With rev-vdW-DF2, we obtain for Si2 adsorbed on Al-terminated Al3Ta(110) a shortest interfacial Si–Al bond, adsorbate Si to surface Al of 2.50 angstrom, a shortest interfacial Si–Ta bond, adsorbate Si to surface Ta of 2.87 angstrom and an internal Si-Si bond length of the adsorbate of 2.37 angstrom.
With rev-vdW-DF2, we obtain for Si2 adsorbed on Al-terminated θ-CuAl2(001) (remark: some starts fell apart, so it may be short-lived) a shortest interfacial Si–Al bond, adsorbate Si to surface Al of 2.52 angstrom, a shortest interfacial Si–Cu bond, adsorbate Si to surface Cu of 2.45 angstrom and an internal Si-Si bond length of the adsorbate of 2.49 angstrom.